Calculated properties

Compound & Symmetry & System & Functional & Computed band gap [eV] \\
\hline
CaZnGe & P4/nmm & on the lattice of CaZnSn & DFT-PBEsol & 0.00 \\
SrAg$_{5}$ & P6/mmm, No. 191 & (11$\bar{2}$0)-plane biaxial strain: +3%, cell clamped out of plane & DFT-HSE06 & 0.00 \\
Ga$_{2}$Al$_{3}$PSb$_{4}$ & R3m, No. 160 & +3% shear deformation between [0001] and [11$\bar{2}$0] & TASK & 1.06 \\
KNa$_{2}$BiBr$_{6}$ & R3, No. 146 & - & HISS & 4.89 \\